Computed values

Task: estimate the r2SCAN result for the (001) surface of Hf2N2O (C2/c) (4.8 Å film).
Answer: average distance from each atom to its closest neighbor 1.978 Å, extent of the slab's atomic coordinates along the surface normal 3.563 Å and shortest nearest-neighbor distance 1.939 Å

Task: estimate the PBEsol result for HfZrO<sub>4</sub>(100) (Cmmm) (10.2 Å film).
Answer: average distance from each atom to its closest neighbor 2.018 Å, extent of the slab's atomic coordinates along the surface normal 9.427 Å and shortest nearest-neighbor distance 1.964 Å

Q: What does r2SCAN give for the (11-20) surface of Ga2AsSb (P3m1) (10.6 Å film)?
A: The average distance from each atom to its closest neighbor is 2.486 Å, the extent of the slab's atomic coordinates along the surface normal is 9.099 Å and the shortest nearest-neighbor distance is 2.399 Å.

Task: estimate the PBEsol result for Fe<sub>3</sub>NiB<sub>2</sub>(110) (Fmm2) (5.4 Å film).
Answer: average distance from each atom to its closest neighbor 2.043 Å, extent of the slab's atomic coordinates along the surface normal 4.632 Å and shortest nearest-neighbor distance 1.958 Å

Task: estimate the PBE result for Ru<sub>2</sub>GeSi(001) (P2<sub>1</sub>) (4.8 Å film).
Answer: average distance from each atom to its closest neighbor 2.448 Å, extent of the slab's atomic coordinates along the surface normal 3.739 Å and shortest nearest-neighbor distance 2.380 Å

Q: What does PBEsol give for t-HfO<sub>2</sub>(100) (5.3 Å film)?
A: The average distance from each atom to its closest neighbor is 2.064 Å, the extent of the slab's atomic coordinates along the surface normal is 3.693 Å and the shortest nearest-neighbor distance is 2.026 Å.

Q: What does PBEsol give for Ta<sub>2</sub>C(001) (Pbcn) (5.4 Å film)?
A: The average distance from each atom to its closest neighbor is 2.084 Å, the extent of the slab's atomic coordinates along the surface normal is 3.882 Å and the shortest nearest-neighbor distance is 2.052 Å.

Q: What does r2SCAN give for zinc-blende CuBr(110) (8.1 Å film)?
A: The average distance from each atom to its closest neighbor is 2.380 Å, the extent of the slab's atomic coordinates along the surface normal is 6.479 Å and the shortest nearest-neighbor distance is 2.366 Å.

Task: estimate the PBE+D3(BJ) result for a two-dimensional crystal of TiSSe (P3m1) (3 layers).
Answer: average distance from each atom to its closest neighbor 2.452 Å, vertical height h between the lowest and highest atoms 14.50 Å and average interlayer spacing 5.702 Å

Q: What does LDA give for the (11-20) surface of AlB2-type ZrB2 (P6/mmm) (6.3 Å film)?
A: The average distance from each atom to its closest neighbor is 1.973 Å, the extent of the slab's atomic coordinates along the surface normal is 4.861 Å and the shortest nearest-neighbor distance is 1.715 Å.

Q: What does PBEsol give for ZrPtSi(001) (Pnma) (7.5 Å film)?
A: The average distance from each atom to its closest neighbor is 2.549 Å, the extent of the slab's atomic coordinates along the surface normal is 6.171 Å and the shortest nearest-neighbor distance is 2.423 Å.

Task: estimate the PBEsol result for ZrNbCN(11-20) (R3m) (6.4 Å film).
Answer: average distance from each atom to its closest neighbor 2.106 Å, extent of the slab's atomic coordinates along the surface normal 4.777 Å and shortest nearest-neighbor distance 2.033 Å